When an In atom (with a share of the trapped electrons; neighbours O at 2.09, 2.10 and 2.13 Å; nearest metal Zn at 2.59 Å; 1.66 Å from the defect) at an O vacancy (charge 0; the missing O was bonded to 1 In and 2 Zn; nearest metals In at 1.7 Å, Zn at 1.7 Å, Zn at 2.6 Å, In at 3.5 Å and In at 3.6 Å) in amorphous In-Zn oxide (In:Zn = 5:1) is calculated with r²SCAN (remark: such values missed their lab check, which had only other elements; a learned potential made the glass), the quadrupole coupling C_Q of ¹¹⁵In is -340 MHz and the field-gradient asymmetry η is 0.32.
When the reaction [C2H3O2]* + AlMe3 → Me* + [C2H3O2]AlMe2 (AlMe3 = trimethylaluminium) at a full inhibitor layer of acetic acid (bound by AcOH + OH* → C2H3O2* + H2O; 3.4 per nm²) on OH-terminated amorphous SiO2 (4.1 OH nm⁻²) (10 Pa gas pressure, 1.45 nm² cell) is calculated with transition-state theory on r2SCAN+rVV10 (remark: not checked against measurements; from a constrained structure, not a true saddle; one patch of a glass that a learned potential made; the slab has a lower form; with estimated vibrations), the log10 of the prefactor of the reaction from the adsorbed state in s⁻¹ (250 °C) is 13.1 and the log10 of the rate constant of the reaction from the adsorbed state in s⁻¹ (250 °C) is 1.1.
When an interstitial carbon atom paired with a substitutional fluorine atom on the copper site in cubic copper (Cu) (#225) (pair at 2.61 Å in a cell of 108 lattice sites, no bridging host atoms, 5 Cu in the first shell of C) is calculated with r²SCAN, the change in the relaxation volume on pairing is 0.3 Å³, the largest displacement of a host atom is 0.15 Å, the Bader charge of C is -0.79 e, the shortest C-Cu distance is 1.88 Å, the Bader charge of F is -0.75 e and the shortest F-Cu distance is 2.14 Å.
When the gas-phase dissociation AlF3(NCMe)⁺ → AlF2(NCMe) + F⁺ (NCMe: acetonitrile) is calculated with ωB97M-V//ωB97X-D3(BJ) (remark: not checked against measurements; unsure, as CCSD(T) disagrees), the dissociation energy at 0 K is 12.65 eV.
When an N atom (in C2H6N; bonded to 2 C, and to Ti of the surface; one of 2 alike) of reacted Sn(NMe2)4 (split into C2H6NSn (on Si and Ti), 2 × C2H6N (on Ti) and C2H6N (on Si)) on clean (001)-oriented C54 TiSi2 surface (θ = 0.64 nm⁻²) is calculated with RPBE ΔSCF on r2SCAN+rVV10 geometries (remark: not checked against measurements; the thin slab distorts; the surface is metastable, as it has a lower form; other products may be lower), the core-level N 1s binding-energy shift (relative to N bonded to 2 C and Sn in gaseous Sn(NMe2)4, after adding the adsorbate-free surface's work function) is -1.78 eV.
We ran HSE06 on interstitial H near the interface of SiO2 on Si(110) (1.5 Å into the Si from interface 1, bonded to 2 Si at charge +1, bonded to 1 Si at charge -1) (remark: one site in one model; this method missed its lab check) and found that its isotropic Si-29 hyperfine coupling of the atom with the most spin (charge state 0) is -275.5 MHz.
We ran B3LYP-D4/C-PCM with 12 explicit outer waters on the aqueous [Cu(C4H4O6)(H2O)3] complex (octahedral, doublet, ligand bound by 1 alcohol OH and 2 carboxyl O, protonated at alcohol O and coordinated alcohol O; ligand, in any protonation state: L-tartrate) and found that its mean bond length from Cu to the ligand's carboxyl O is 1.984 Å, its mean bond length from Cu to the ligand's alcohol OH is 2.478 Å, its mean bond length from Cu to water is 2.133 Å, its number of hydrogen bonds donated to the outer waters is 7 and its number of hydrogen bonds accepted from the outer waters is 5.
When a surface Ni atom (bonded to 4 Si, and to O of the adsorbate; 0.1 Å above the adsorbate-free surface's top heavy atom) beside intact adsorbed RuO4 on pristine NiSi(010) in the Pnma setting with b as the smallest lattice parameter (θ = 0.89 nm⁻²) is calculated with RPBE ΔSCF on r2SCAN+rVV10 geometries (remark: its lab check passed, but had no case like this; the thin slab distorts; the surface is metastable, as it has a lower form; partly dissociated, with a bond stretched by over 18%; its calibration, in a metal, may not carry over; at best metastable, as a reacted form is lower), the core-level Ni 2p3/2 binding energy (from the Fermi level, calibrated to one measured line) is 853.28 eV.
When adsorbed CH2CHCO on Rh(111) is calculated with optB88-vdW//rev-vdW-DF2 (remark: the same calculation in rev-vdW-DF2 missed its lab check), the formation energy (against CH4(g), H2O(g) and H2(g)) is 2.72 eV.
We ran HSE06 on B on C's site next to interstitial F in 4H-SiC (P63mc) (4H polytype, charge +1, spin 1/2, on the quasi-cubic site of C, about Cs symmetry, nucleus: B with 1 F at 1.43 Å and 3 Si at 1.92 to 2.08 Å, part of the defect and with the most spin) (remark: in a test radical the isotropic part was over 25% off the all-electron value) and found that its isotropic ¹¹B hyperfine coupling a is 14.6 MHz and its axial ¹¹B hyperfine coupling b (A∥ = a + 2b) is 29.5 MHz.
When an In atom (bonded to 6 O; 3.68 Å from the defect) at an O vacancy (charge 0; the missing O was bonded to 3 In and 1 Zn; nearest metals Zn at 1.9 Å, In at 2.0 Å, In at 2.1 Å, In at 2.3 Å and In at 3.7 Å) in amorphous In-Ga-Zn oxide (In:Ga:Zn = 4:1:1) is calculated with LAK on r2SCAN geometries (remark: such values missed their lab check, which had only other elements; a learned potential made the glass; it may ionize in a larger cell), the quadrupole coupling C_Q of ¹¹⁵In is 105 MHz.
We ran transition-state theory on HSE06-D3(BJ)//r2SCAN+rVV10 on the reaction SnCl4 → SnCl3* + Cl* on clean Ge(100)-p(2×2) with buckled dimers (10 Pa gas pressure, 1.28 nm² cell) (remark: r2SCAN+rVV10 missed its lab check on sticking probabilities; a lower path may exist; an upper limit; no saddle was found; with estimated vibrations) and found that its log10 of the net rate per site in s⁻¹, ignoring competing reactions (150 °C) is 4.2, its log10 of the net rate per site in s⁻¹, ignoring competing reactions (250 °C) is 4.2, its log10 of the net rate per site in s⁻¹, ignoring competing reactions (350 °C) is 4.1 and its log10 of the net rate per site in s⁻¹, ignoring competing reactions (450 °C) is 4.1.
When GaAs (F-43m) with Be on 1.56% of the Ga sites (3.4×10²⁰ cm⁻³) (periodic array of neutral dopants, at the undoped r2SCAN lattice, no spin-orbit coupling) is calculated with LAK on r2SCAN geometries (remark: the same calculation in HSE06 missed its lab check), the rise of the absorption edge (undoped host with as many holes in rigid bands) is 0.281 eV, the optical effective mass (undoped host with as many holes in rigid bands) is 0.410 m_e and the unscreened plasma energy (undoped host with as many holes in rigid bands) is 1.07 eV.
When a gallium monovacancy in monoclinic gallium sesquioxide (charge +1, spin 1, on the Ga site with 4 O at a mean 1.84 Å, about C1 symmetry, nucleus: Ga with 5 O at 1.88 to 2.05 Å, part of the defect, 3.5 Å from the atom with the most spin) is calculated with HSE06 (remark: a lower, rearranged state exists; the state is in doubt; the isotropic part lacks core polarization), the isotropic ⁶⁹Ga hyperfine coupling a is -2.98 MHz and the axial ⁶⁹Ga hyperfine coupling b (A∥ = a + 2b) is 0.39 MHz.
When gaseous RhBr(CO) (name: bromo(carbonyl)rhodium) is calculated with ωB97X-D3(BJ), the Rh-Br distance is 2.410 Å, the Rh-C distance is 1.926 Å and the Br-Rh-C angle is 180 degrees.
When an isolated Ni⁰–Cd⁰ atom pair (lowest electronic state found, interaction energy divided by the bare nuclear Coulomb repulsion) is calculated with scalar-relativistic r2SCAN (remark: not checked against measurements), the screening function (1.3 Å apart) is 0.00258, the screening function (1.4 Å apart) is 0.00176, the screening function (1.5 Å apart) is 0.00118, the screening function (1.6 Å apart) is 0.000787, the screening function (1.8 Å apart) is 0.000326 and the screening function (2 Å apart) is 7.56e-05.